Simulation summary

MACE-MPA-0 (machine-learned potential) gives Cd₄Zn₂SeS₃Te₂ in C2 a Hill-averaged shear modulus GH of 16.11 GPa, a polycrystalline Young's modulus (Hill) of 43.19 GPa, a max. Γ phonon freq. (computed cell) of 257.3 cm-1, a ΔH_mix relative to Cd₂ZnS₂Te (Imm2) and Cd₂ZnSe₂Te (Imm2) of 2.149 meV/atom, a ν_VRH of 0.341 and a speed of sound (longitudinal, polycrystalline) of 3.651 km s⁻¹.

MACE-MPA-0 (machine-learned potential) predicts that Cs₂RuBr₂Cl₄ in I4/mmm has a Hill-averaged shear modulus GH of 4.25 GPa, a polycrystalline Young's modulus (Hill) of 10.91 GPa, a max. Γ phonon freq. (computed cell) of 278.1 cm-1, a ν_VRH of 0.284, a speed of sound (longitudinal, polycrystalline) of 2.001 km s⁻¹ and a transverse sound velocity vt of the polycrystalline aggregate of 1.099 km s⁻¹.

GGA-PBEsol predicts that InGa₃NAs₃ in Cm has a Hill-averaged shear modulus GH of 36.06 GPa, a polycrystalline Young's modulus (Hill) of 93.12 GPa, a max. Γ phonon freq. (computed cell) of 506.4 cm-1, a ΔH_mix relative to Ga₄NAs₃ (Cm) and In₄NAs₃ (Cm) of 49.42 meV/atom, a ν_VRH of 0.291 and an estimated Vickers hardness (empirical correlation) of 5.445 GPa.

GGA-PBEsol predicts that Hg₅S₂Te₃ in Imm2 has a Hill-averaged shear modulus GH of 14.38 GPa, a polycrystalline Young's modulus (Hill) of 39.09 GPa, a ν_VRH of 0.359, a speed of sound (longitudinal, polycrystalline) of 2.880 km s⁻¹, a transverse sound velocity vt of the polycrystalline aggregate of 1.349 km s⁻¹ and an elastic Debye temperature θD of 144.8 K.